Computed values

YPt3P in I4mm, (100) surface, 5.9 Å film; PBEsol; work function 4.2 eV
HfGe2 in Cmcm, no. 63, (100) surface plane, 9.5 Å thick; BEEF-vdW; density of states within about 0.2 eV of the Fermi level 0.530 states/eV per atom
Mg3Se2S in Cm, no. 8; r2SCAN; bulk modulus 53 GPa
Ga2BP3 in P3m1, (11-20) surface, 3.6 Å film; r2SCAN; electron affinity 3.8 eV
beta-cristobalite SiO2 in I-42d, no. 122; r2SCAN; computed band gap 6.5 eV [experimental value: SiO2 (phase not stated): band gap 9.0 eV (indirect)]
InBiS in C2/m, sheet, 2 layers; HSE06+D3; electron affinity 3.5 eV
Y2Pd6B in Fm-3m, no. 225, Co_Pd, 1/24 substitution; r²SCAN+rVV10; density of states within about 0.4 eV of the Fermi level 0.391 states/eV per atom
WTi3Mo2C6 in C2/m, no. 12, (100) surface plane, 9.2 Å thick; PBEsol; work function 4.1 eV
AsSe2 in C2/m, no. 12, ultrathin sheet, 3-layer stack; HSE06+D3; cleavage energy 0.3 J/m²
WCrB in Pnma, no. 62, (100) surface plane, 8.8 Å thick; MACE-MPA-0 (machine-learned potential); surface energy 3.4 J/m²
Ca2SnO4 in Pbam, no. 55, vanadium-on-Ca substitution, 1/8 substitution; optB86b-vdW; net spin moment of the cell 2.937 μB; largest spin moment on one atom 2.481 μB
ScIrRh6 in Fm-3m, neutral Sc vacancy, 32-atom cell; r2SCAN; density of states within about 0.4 eV of the Fermi level 0.937 states/eV per atom
FeZnO3 in R-3, no. 148, Ga_Zn, 1/8 substitution; PBEsol (remark: doubtful: two programs disagree under PBEsol); spin polarisation near the Fermi level -75.50 %; net spin moment of the cell 18.96 μB; largest spin moment on one atom 3.752 μB
InNiO3 in R3c, no. 161, (11-20) surface plane, 7.8 Å thick; HSE06; computed band gap 1.1 eV
Sr4Mg3Al in P4/mmm, (110) surface, 11.4 Å film; r²SCAN+rVV10 (remark: doubtful: it includes the strain energy of another functional's geometry); surface energy 0.6 J/m²
ScCoGe in P-62m, no. 189, (10-10) surface plane, 16.5 Å thick; r2SCAN; density of states within about 0.2 eV of the Fermi level 0.669 states/eV per atom
Ca2PtNiN in P4/mmm, no. 123, neutral V_Ca, 30-atom simulation cell; r2SCAN; density of states within about 0.4 eV of the Fermi level 0.378 states/eV per atom
Pd4Ge in Cmmm; r2SCAN; volume 16 Å³ per atom
PtPdGe2 in Pmn21, no. 31; PBEsol; bulk modulus 155 GPa
SmRuGe in P4/nmm, no. 129; HSE06; net magnetic moment 2.0 μB per atom
PdZnF6 in R-3, no. 148, (11-20) surface plane, 10.0 Å thick; PBEsol; ionization potential 8.5 eV
Cs2PdSeTe in Cm, no. 8, Bi_Te, 1/7 substitution; r2SCAN; substitution energy 1.7 eV
MnTiVS4 in Cm; PBEsol; shortest distance between two atoms 2.252 Å
Ti2PtNiSi2 in R3m, no. 160, neutral Pt_Ti (10-fold site), 24-atom simulation cell; r2SCAN; computed widest gap near the Fermi level 0.605 eV; computed gap between filled and empty levels 0.000 eV
Zr8Au in I4/mmm, no. 139, (001) surface plane, 4.2 Å thick; HSE06; computed band gap 0.0 eV
TiNiCuAl in F-43m, no. 216, (110) surface plane, 8.3 Å thick; r2SCAN; surface energy 2.0 J/m²
HfCo2BGe in I4mm, no. 107; HISS; volume 12 Å³ per atom
Ti4Pt5Zn in P4/mmm, no. 123; r2SCAN; lattice constant a 2.815 Å; lattice constant c 18.97 Å; density 13.61 g/cm³; mean distance to the nearest neighbour 2.741 Å; shortest distance between two atoms 2.693 Å
ThCr2Si2-type NpCo2Si2; PBEsol (remark: not the ground state); density of states within about 0.4 eV of the Fermi level 1.671 states/eV per atom; spin polarisation near the Fermi level 61.44 %; largest spin moment on one atom 3.140 μB
LaY2InO in P4/mmm, no. 123, neutral La_In, 30-atom simulation cell; r2SCAN; density of states within about 0.4 eV of the Fermi level 0.685 states/eV per atom
T2-Ta5B2Si in I4/mcm; HSE06; density of states within about 0.4 eV of the Fermi level 0.248 states/eV per atom
YAu3 in Pmmn, no. 59; PBEsol; bulk modulus 124 GPa